Simulation summary

* DyCuPb (space group P63mc), (10-10) surface, ending in half a plane of Dy over CuPb: DFT-r2SCAN work function 2.63 eV
* Ca4ZnGa3 (100) surface (space group Pmm2), outermost layer Ca2ZnGa, subsurface Ca2Ga2: DFT-r2SCAN work function 2.73 eV
* LaPtIn (0001) surface (space group P-62m), outermost layer Pt2In3, subsurface La3Pt: DFT-r2SCAN work function 4.12 eV
* La5Ge6 (001) surface (space group Cmmm), outermost layer a half-occupied layer of La2Ge4, subsurface La3Ge2: DFT-r2SCAN work function 3.18 eV
* Fe2MnAl (101) surface (space group I4mm), outermost layer a half-occupied layer of Fe, subsurface Mn: DFT-r2SCAN work function 3.93 eV
* Zr6Rh7Al16 (110) surface (space group Fm-3m), outermost layer a half-occupied layer of Al, subsurface 2 Zr: DFT-r2SCAN work function 4.15 eV
* La2Y3Pd2 (20-1) surface (space group C2/m), outermost layer a half-occupied layer of La, subsurface Y: DFT-r2SCAN work function 2.82 eV
* ordered Ba0.5Ca0.5Sb2 (100) surface (space group Pm), outermost layer Ca, subsurface Sb: r²SCAN+rVV10 work function 2.88 eV
* Ag3Sn (101) surface (space group I4/mmm), outermost layer a half-occupied layer of Sn, subsurface Ag: DFT-r2SCAN work function 4.44 eV
* MoCr2MnAl2 (101) surface (space group P4mm), outermost layer CrMn, subsurface 2 Al: DFT-r2SCAN work function 3.64 eV
* LaPd6Ga4 (10-10) surface (space group P-6m2), outermost layer a half-occupied layer of La, subsurface 2 Pd: DFT-r2SCAN work function 3.31 eV
* CeGa2 (10-10) surface (space group P6/mmm), outermost layer Ga, subsurface Ce: DFT-r2SCAN work function 4.63 eV
* Li3Ga2 (0001) surface (space group R-3m), outermost layer Li, subsurface Ga: DFT-r2SCAN work function 2.44 eV
* TbNi4Au (110) surface (space group F-43m), outermost layer TbNi2Au, subsurface 2 Ni: DFT-r2SCAN work function 3.68 eV
* Sr6Ga5N (0001) surface (space group R-3c), outermost layer 3 Sr, subsurface Ga: DFT-r2SCAN work function 2.92 eV
* Mo15S19 (space group P63/m), (10-11) surface, ending in S (out of MoS3) over S (out of 3 S), Mo, S (out of 3 S), Mo, Mo, half a plane of S and 2 S: DFT-r2SCAN work function 5.46 eV